DFT results

NiMn [R-3m], -1.5% biaxial strain in the (0001) plane
functional: DFT (PBE)
DOS within ~0.2 eV of E_F: 1.559 states/eV per atom
Fermi velocity averaged over the Fermi surface: 2.938 10⁵ m/s

In4As3N [P-43m]
functional: DFT (PBEsol)
DOS within ~0.2 eV of E_F: 0.110 states/eV per atom